Simulation summary

1. Lu₂S₄Sr in Fd3̄m: HSE06 calculated band gap Eg 3.65 eV
2. MgZn2Te3 in C2221: DD-RSH-CAM calculated band gap Eg 2.82 eV
3. SrCu2SiSSe3 in P1: PBEsol calculated band gap Eg 1.27 eV
4. GaN₃Sc₂ in I4/mmm: DD-RSH-CAM calculated band gap Eg 1.77 eV
5. Ba₂InSb₂Tl in Cm: r²SCAN calculated band gap Eg 0.71 eV
6. ordered Sc₀.₅Ga₀.₂₅Al₀.₂₅N in P3m1: HSE06 calculated band gap Eg 3.94 eV
7. AsB₂P in P4̄m2, 2 + 2 superlattice: M06-SX calculated band gap Eg 1.62 eV
8. ordered ZnS₀.₄Se₀.₂Te₀.₄ in R3m, +1.5% uniaxial strain along [1-100]: GW (G0W0 from PBEsol) calculated band gap Eg 1.15 eV
9. lead metaniobate (PbNb₂O₆) in C2/m, +1.5% biaxial strain in the (001) plane: PBEsol calculated band gap Eg 2.36 eV
10. PbCd4SeTe4 in R3m: r²SCAN calculated band gap Eg 0.82 eV
11. cesium monoxide (Cs₂O) in Fm3̄m, on the lattice of Rb2O: GLLB-SC calculated band gap Eg 4.83 eV; vs experiment: unstrained Cs2O (R-3m): band gap 2.0 eV
12. Bi₂Ge₂O₇ in C2/m: HLE17 calculated band gap Eg 2.89 eV